Simulation summary

Task: estimate the DFT (LDA) result for a neutral Se vacancy (site 6 of 7) in InGa7TeSe7 in P3m1 (48-atom cell, from the pure elements) (remark: doubtful: it includes the strain energy of another functional's geometry).
Answer: formation energy 3.33 eV

Task: estimate the DFT-r2SCAN result for a neutral vacancy on the Ti sublattice in TiIrGe in P$\bar{6}$m2 (36-atom cell, from the pure elements).
Answer: formation energy 2.93 eV

Q: What does DFT-PBEsol give for a neutral vacancy on the N sublattice (next to 2 Ti and 4 W) in TiW$_{3}$N$_{4}$ in Imm2 (32-atom cell, from the pure elements)?
A: The formation energy is 2.36 eV.

Task: estimate the MS0 result for a neutral vacancy on the Se sublattice (site 3 of 4) in HfPt$_{2}$S$_{2}$Se$_{4}$ in P3m1 (36-atom cell, from the pure elements) (remark: doubtful: it includes the strain energy of another functional's geometry).
Answer: formation energy 1.99 eV

Task: estimate the PET-MAD-S 1.6 (machine-learned potential) result for a neutral vacancy on the Al sublattice in Pt$_{7}$Al in Fm$\bar{3}$m (32-atom cell, Al-rich).
Answer: formation energy 2.78 eV

Q: What does DFT-HSE06 give for a neutral vacancy on the Ba sublattice in Ba$_{2}$Au$_{5}$Ge$_{3}$ in P$\bar{4}$m2 (30-atom cell, from the pure elements) (remark: doubtful: it includes the strain energy of another functional's geometry)?
A: The formation energy is 3.81 eV.

Task: estimate the MACE-MPA-0 (machine-learned potential) result for a neutral vacancy on the Ru sublattice in ZrRu$_{2}$Si$_{2}$ in I4/mmm (25-atom cell, from the pure elements).
Answer: formation energy 2.17 eV

Task: estimate the r2SCAN+D4 result for a neutral vacancy on the N sublattice (next to 2 Ga and 2 In) in InGa$_{4}$N$_{5}$ in Imm2 (30-atom cell, from the pure elements) (remark: doubtful: it includes the strain energy of another functional's geometry).
Answer: formation energy 2.82 eV

Task: estimate the rVV10 result for a neutral vacancy on the W sublattice (site 1 of 2) in TaW$_{2}$SnS$_{8}$ in P3m1 (36-atom cell, from the pure elements).
Answer: formation energy 4.35 eV

Q: What does DFT-PBEsol give for a neutral F vacancy (site 1 of 3) in PtInF6 in P-1 (32-atom cell, from the pure elements)?
A: The formation energy is 2.68 eV.

Task: estimate the DFT-PBEsol result for a neutral vacancy on the Zr sublattice (site 2 of 5) in Mg$_{3}$HfZr$_{12}$ in P4/mmm (32-atom cell, from the pure elements).
Answer: formation energy 2.35 eV

Task: estimate the DFT-r2SCAN result for a neutral Ca-on-Ba antisite (site 1 of 5) in Ba5Ca in Amm2 (36-atom cell, Ca-rich).
Answer: formation energy 0.15 eV

Task: estimate the DFT-HSE06 result for a neutral vacancy on the In sublattice (site 2 of 2) in Mg$_{12}$AuIn$_{3}$ in P4/mmm (32-atom cell, from the pure elements) (remark: doubtful: it includes the strain energy of another functional's geometry).
Answer: formation energy 1.25 eV

Q: What does DFT-r2SCAN give for neutral Zn on the Ni site in SrCaNiZn in R3m (28-atom cell, from the pure elements)?
A: The formation energy is -0.04 eV.

Task: estimate the DFT (LDA) result for neutral Ga on the In site in InGaSSe in Pmn2$_{1}$ (32-atom cell, from the pure elements) (remark: doubtful: it includes the strain energy of another functional's geometry).
Answer: formation energy 0.10 eV

Task: estimate the DFT-PBEsol result for a neutral vacancy on the Cl sublattice in CsRbHOCl in Cm (30-atom cell, from the pure elements).
Answer: formation energy 4.35 eV